First-principles data

The (010) facet of orthorhombic Nb2AsP (space group Imm2) (film 5.1 angstroms in thickness) was studied in GGA-PBEsol, where its average nearest-neighbor distance equals 2.496 Å, its geometric slab thickness excluding atomic radii equals 3.401 Å and its minimum interatomic distance equals 2.444 Å.
Within LDA, the (10-10) facet of hexagonal ZrN (space group P63/mmc) (film 5.5 angstroms in thickness) is found to have an average nearest-neighbor distance of 2.176 Å, a geometric slab thickness excluding atomic radii of 4.030 Å and a minimum interatomic distance of 2.158 Å.
Within PBE+D3(BJ), a nanosheet of rhombohedral TaS2 (space group R-3m) (number of layers: 2) is found to have an average nearest-neighbor distance of 2.469 Å, a separation of the outermost nuclei along the surface normal of 9.063 Å and an average interlayer spacing of 5.969 Å.
Within GGA-PBEsol, the (10-10) facet of NiAs-type NiTe (space group P63/mmc) (film 13.8 angstroms in thickness) is found to have an average nearest-neighbor distance of 2.586 Å and a minimum interatomic distance of 2.529 Å.